Within LAK on r2SCAN geometries, an O atom (bonded to 1 In and 3 Zn; to 1 In and 2 Zn without the defect; 3.68 Å from the defect) at interstitial H (charge +1; as a hydroxyl; nearest metals Zn at 2.6 Å, Zn at 2.6 Å, In at 2.8 Å, In at 2.9 Å and Ga at 3.2 Å) in low-density amorphous InGaZnO$_4$ (5.24 g/cm³) (remark: such values missed their lab check; a learned potential made the glass) is found to have a C_Q (e²qQ/h) of ¹⁷O of 2.36 MHz.